| crystal | symmetry | case | functional | density of states N(E) averaged over approximately E_F ± 0.2 eV [states/eV per atom] | strain energy [meV/atom] | σ (uniaxial, tension positive) [GPa] |
|---|---|---|---|---|---|---|
| Ni4Al2BiSb | Pm | -0.5% uniaxial strain parallel to [001] | AM05 | 0.470 | 0.099 | -0.429 |